DFT results

- diplatinum silicide (Pt₂Si) (I4/mmm): DFT (r2SCAN) shear modulus 75 GPa, Young's modulus 203 GPa
- calcite-type GaBO3 (R-3c): DFT (r2SCAN) shear modulus 117 GPa, Young's modulus 297 GPa
- Hf₃Co₂Zn₃ (Cmcm): DFT (r2SCAN) shear modulus 42 GPa, Young's modulus 114 GPa
- V₃GaC (Cmcm): DFT (r2SCAN) shear modulus 93 GPa, Young's modulus 240 GPa
- Ca3SbI3 (I4132): r2SCAN+rVV10 shear modulus 15 GPa, Young's modulus 38 GPa
- Sc4HfN5 (Immm): DFT (r2SCAN) shear modulus 179 GPa, Young's modulus 424 GPa
- LaTiN2 (Pmmn): DFT (r2SCAN) shear modulus 86 GPa, Young's modulus 221 GPa
- Zr₅GaSn₃ (P6₃/mcm): DFT (r2SCAN) shear modulus 75 GPa, Young's modulus 186 GPa
- Mg₂Ir₅GaB₂ (P4/mbm): DFT (r2SCAN) shear modulus 120 GPa, Young's modulus 308 GPa
- NaPd₄Cd₈ (I4/mmm): DFT (r2SCAN) shear modulus 31 GPa, Young's modulus 82 GPa
- WRh (Pmma): DFT (r2SCAN) shear modulus 151 GPa, Young's modulus 390 GPa
- Cu₆InGe (Pmm2): r2SCAN+rVV10 shear modulus 49 GPa, Young's modulus 131 GPa
- monoclinic cobalt monogermanide: DFT (r2SCAN) shear modulus 96 GPa, Young's modulus 242 GPa
- rock-salt yttrium monobismuthide (Fm-3m): r2SCAN+rVV10 shear modulus 37 GPa, Young's modulus 92 GPa
- La₂ZnBi₄ (P-4m2): r2SCAN+rVV10 shear modulus 31 GPa, Young's modulus 80 GPa
- RaCu₂O₂ (I4₁/amd): DFT (r2SCAN) shear modulus 21 GPa, Young's modulus 57 GPa